Computed values

According to Boltzmann equation in r²SCAN+D4, Ge3AsP2 (C2/m, No. 12) has an off-diagonal fraction κOD/κL at room temperature (BTE, r2SCAN) of 0.27 %, an orientation-averaged phonon thermal conductivity at room temperature from r²SCAN Boltzmann transport calculations of 20.50 W/(m·K), a r2SCAN+vdW average phonon linewidth-to-frequency ratio at room temperature of 0.3 %, a lattice thermal conductivity along the least conductive direction at room temperature (BTE, r2SCAN) of 2.14 W/(m·K) and a lattice thermal conductivity anisotropy κ_max/κ_min at room temperature (dispersion-corrected r2SCAN) of 19.1. At the r²SCAN, with independent particles level, Rh2Se3 (Pbcn, No. 60) shows a film extinction coefficient at 365 nm of 3.02 and a n (film, λ = 365 nm) of 2.89. At the rev-vdW-DF2 level, 1T-ZrTe2 shows a magnetic moment of 0.00 μB per atom. At the r2SCAN level, the (10-10) surface of Fe7Ni2 (P-3m1) shows a work function of 4.28 eV.